First-principles data

loss of a neutral Si atom from gaseous SiH⁺ to give H⁺ by ωB97M-V//ωB97X-D3(BJ) (remark: not checked against measurements) -> E_diss at 0 K 8.82 eV
freestanding (100)-oriented HfO₂ thin film 8 cation layers thick, cut from the ferroelectric orthorhombic Pca2_1 phase, unpassivated film, lattice optimized in the film plane, pre-relaxation areas, c is the polar axis by HSE06 on r²SCAN+rVV10 geometries (remark: not checked against measurements; the k-mesh can miss a band edge) -> electron affinity measured from the bulk EC to the mean of the two surface vacuum levels 2.88 eV